| Compound | Space group | Case | Functional | 4-phonon to total scattering rate ratio τ_4ph⁻¹/τ_tot⁻¹ for heat-carrying modes (phonon BTE, r2SCAN+U, 300 K) [%] | MFP above which phonons contribute half of κL at 300 K from the Boltzmann transport equation with r²SCAN+U [nm] |
|---|---|---|---|---|---|
| Mg3VO4 (magnesium vanadium oxide) | No. 221 | temperature: 300, grain: 20 | r²SCAN+U | 8.4 | 83.1 |
| B2 Mn1 O6 Zr1 | No. 148 | temperature: 300 | r²SCAN+U | 5.0 | 23.1 |